Calculated properties

At the PBEsol level, Mg_Ru substitution at the Σ3 (112)[1$\bar{1}$0] STGB in CsCl-type RuAl (1.15 solute atoms per nm²) (remark: not checked against measurements) shows a segregation energy at the most favourable site relative to the corresponding bulk RuAl site, negative if bound of -0.48 eV.